Simulation summary

Within RPBE//rev-vdW-DF2, CH3CHOH(ads) on Ru(0001) with an initial acetylacetonate coverage of 2.5 per nm² (1.59 nm² cell, acac: acetylacetonate) (remark: the same calculation in rev-vdW-DF2 missed its lab check on clean surfaces) is found to have a formation energy (gas-phase references: CH4, H2O, H2) of 2.82 eV.
BH2 adsorbed on the Mo(110) surface precovered with 6.2 × 10^14 I atoms/cm² (simulation cell of 1.12 nm² in the surface plane) was studied in RPBE//rev-vdW-DF2 (remark: the same calculation in rev-vdW-DF2 missed its lab check on clean surfaces), where its E_f (vs. BH3(g), H2(g)) equals -1.17 eV and its change in adsorption energy relative to the clean surface (positive = weaker binding) equals 0.88 eV.
interstitially incorporated O close to where the SiO2 film meets the 4H-SiC(11-20) substrate (7.4 Å into the 4H-SiC from interface 2, bonded to 1 C + 2 Si at charge +2, bonded to 4 Si at charge -2, Fermi level at the VBM of 4H-SiC, against O2 molecules) was studied in HISS (remark: one site in one model; its depth differs with its charge; not checked against measurements), where its formation energy of the defect with charge q = -2 equals 6.82 eV.
Within rev-vdW-DF2, Ir(cyclo[C(CH2CH2)CHCHCHCH])(chd) adsorbed on Ir(100) (chd: 1,3-cyclohexadiene) (remark: this method missed its lab check; an adsorbate's ring lies on the surface, and has nearly left its metal; some starts fell apart, so it may be short-lived) is found to have a formation energy relative to Ir(s), CH4(g) and H2(g) of 9.04 eV.